DFT results

Q: What does transition-state theory on rev-vdW-DF2//r2SCAN+rVV10 give for the reaction Cl* + HfCp(NMe2)3 → NMe2* + Hf(C5H5)Cl(NMe2)2 (HfCp(NMe2)3 = (cyclopentadienyl)tris(dimethylamido)hafnium) on Cl-covered m-HfO2(-111) (terminal: 2.3 nm⁻², bridging: 6.9 nm⁻²) (1.31 nm² surface unit cell, gas-phase pressure of 10 Pa) (remark: not checked against measurements; includes the strain of a crowded layer)?
A: The Arrhenius activation energy of desorption of the gaseous product (250 °C) is 0.54 eV and the log10 of the rate constant of desorption of the gaseous product in s⁻¹ (250 °C) is 12.8.